DFT results

Task: estimate the PBEsol ΔSCF on r2SCAN+rVV10 geometries result for a surface Ru atom (bonded to 6 Al and 4 Ru, and to N of the adsorbate; 0.1 Å above the adsorbate-free surface's top heavy atom) beside intact adsorbed pyridine on bare RuAl(110) (coverage 1.00 per nm²) (remark: its lab check passed, but had no case like this).
Answer: ΔE$_{B}$(Ru 3d5/2) relative to the substrate line 0.22 eV